DFT results

Task: estimate the HSE06 result for N substituting for P in rock-salt InP (space group Fm-3m) (1 in 16) (remark: doubtful).
Answer: ΔE_sub 1.27 eV

Q: What does DD-RSH-CAM give for the point defect O(i)[0] in ScIn2Ga2N5 (space group R3m) (30-site supercell)?
A: The theoretical widest DOS gap near the Fermi level EF is 1.989 eV and the theoretical occupied-unoccupied gap is 1.989 eV.

Q: What does LDA give for a 2D slab of SbSe2 (space group C2/m) (4L)?
A: The theoretical energy gap is 0.62 eV.

Task: estimate the HSE06 result for the (11-20) surface of Li6NCl3 (space group P-3m1) (5.4 Å film).
Answer: electron affinity χ 1.31 eV